Simulation summary

Q: What does transition-state theory on rev-vdW-DF2//r2SCAN+rVV10 give for the reaction O-[C5H10F3Si]* + Hf(NMe2)4 → O-Hf(NMe2)3* + [C5H10F3Si]NMe2 (Hf(NMe2)4 = tetrakis(dimethylamido)hafnium) at a full inhibitor layer of (dimethylamino)dimethyl(3,3,3-trifluoropropyl)silane (bound by SiMe2(C2H4CF3)(NMe2) + H* → SiC5H10F3* + C2H7N; 1.7 per nm²), less one molecule per cell, on amorphous HfO₂ with 6.7 OH/nm² (A = 1.19 nm², P = 10 Pa) (remark: not checked against measurements; an unconfirmed saddle; one patch of a glass that a learned potential made; the separated products may be too high; with estimated vibrations)?
A: The log10 of the site-normalised net rate (s⁻¹) at 150 °C, parallel reactions not considered is -11.2, the log10 of the site-normalised net rate (s⁻¹) at 250 °C, parallel reactions not considered is -10.6 and the log10 of the site-normalised net rate (s⁻¹) at 350 °C, parallel reactions not considered is -10.1.

Task: estimate the transition-state theory on r2SCAN+rVV10 result for the reaction MoCl5 → MoCl4* + Cl* at a full inhibitor layer of CF3C2H4SH (bound by CF3C2H4SH → C3H4SF3* + ½ H2; 5.6 per nm²) on TiN (100), bare (A = 1.78 nm², P = 10 Pa) (remark: not checked against measurements; from a constrained structure, not a true saddle; the final products' energy is unknown; the top may be a constrained point on the way into the layer; with estimated vibrations).
Answer: log10 of the site-normalised net rate (s⁻¹) at 250 °C, parallel reactions not considered -44.0, log10 of the site-normalised net rate (s⁻¹) at 400 °C, parallel reactions not considered -34.7 and log10 of the site-normalised net rate (s⁻¹) at 550 °C, parallel reactions not considered -28.7

Q: What does transition-state theory on rev-vdW-DF2//r2SCAN+rVV10 give for the reaction Mo(cht)(CO)3 → Mo(cht)(CO)2* + CO* (Mo(cht)(CO)3 = tricarbonyl(cycloheptatriene)molybdenum) at a full inhibitor layer of ethanol (bound by EtOH → C2H5O* + ½ H2; 6.7 per nm²), less one molecule per cell, on clean W(110) (A = 1.48 nm², P = 10 Pa) (remark: not checked against measurements; a higher saddle may lie on the way; a spectator ligand has slipped on or left its metal; from a constrained structure, not a true saddle; the reference layer relaxed to a lower form; with estimated vibrations)?
A: The log10 of the site-normalised net rate (s⁻¹) at 150 °C, parallel reactions not considered is -28.2, the log10 of the site-normalised net rate (s⁻¹) at 250 °C, parallel reactions not considered is -23.6 and the log10 of the site-normalised net rate (s⁻¹) at 350 °C, parallel reactions not considered is -20.5.

Task: estimate the transition-state theory on rev-vdW-DF2//r2SCAN+rVV10 result for the reaction [CH3O3S]* + Ru(tmm)(CO)3 → [CH3O3S]Ru(tmm)(CO)2* + CO (Ru(tmm)(CO)3 = tricarbonyl(trimethylenemethane)ruthenium) at a full inhibitor layer of methanesulfonic acid (bound by MeSO3H → CH3SO3* + ½ H2; 5.4 per nm²) on bare Cu(111) (1.48 nm² cell, gas at 10 Pa) (remark: not checked against measurements; an unconfirmed saddle; the reference layer relaxed to a lower form; with estimated vibrations).
Answer: log10 of the site-normalised net rate (s⁻¹) at 150 °C, parallel reactions not considered -19.8, log10 of the site-normalised net rate (s⁻¹) at 250 °C, parallel reactions not considered -16.3 and log10 of the site-normalised net rate (s⁻¹) at 350 °C, parallel reactions not considered -13.8

Q: What does transition-state theory on r2SCAN+rVV10 give for the reaction Ru(tmm)(CO)3 → Ru(tmm)(CO)2* + CO* (Ru(tmm)(CO)3 = tricarbonyl(trimethylenemethane)ruthenium) at a full inhibitor layer of CF3C2H4SH (bound by CF3C2H4SH → C3H4SF3* + ½ H2; 5.7 per nm²) on clean Ru(0001) (A = 1.57 nm², P = 10 Pa) (remark: not checked against measurements; from a constrained structure, not a true saddle; the final products' energy is unknown; the inhibitors move aside, over an unknown barrier; with estimated vibrations)?
A: The log10 of the site-normalised net rate (s⁻¹) at 150 °C, parallel reactions not considered is -65.3, the log10 of the site-normalised net rate (s⁻¹) at 250 °C, parallel reactions not considered is -53.1 and the log10 of the site-normalised net rate (s⁻¹) at 350 °C, parallel reactions not considered is -44.7.

Task: estimate the transition-state theory on optB88-vdW//r2SCAN+rVV10 result for the reaction O-H* + Ru(EtCp)2 → O-Ru(EtCp)* + EtCpH (Ru(EtCp)2 = bis(ethylcyclopentadienyl)ruthenium) at a full inhibitor layer of (dimethylamino)dimethyl(3,3,3-trifluoropropyl)silane (bound by SiMe2(C2H4CF3)(NMe2) + H* → SiC5H10F3* + C2H7N; 2.1 per nm²), less one molecule per cell, on amorphous SiO₂ with 4.1 OH/nm² (A = 1.45 nm², P = 10 Pa) (remark: not checked against measurements; from a constrained structure, not a true saddle; one patch of a glass that a learned potential made; the slab has a lower form; with estimated vibrations).
Answer: log10 of the site-normalised net rate (s⁻¹) at 150 °C, parallel reactions not considered -17.7, log10 of the site-normalised net rate (s⁻¹) at 250 °C, parallel reactions not considered -13.3 and log10 of the site-normalised net rate (s⁻¹) at 350 °C, parallel reactions not considered -11.6